r2SCAN run on GaLa2N3 (C2/c) finished: average La Bader charge = 1.87 e, average Ga Bader charge = 1.48 e, average N Bader charge = -1.74 e
r2SCAN run on Fe17Sm2H3 (R-3m) finished: samarium 5d density of states at the Fermi energy per eV per samarium atom = 0.38, iron 3d density of states at the Fermi energy per eV per iron atom = 0.45, hydrogen 1s density of states at the Fermi energy per eV per hydrogen atom = 0.068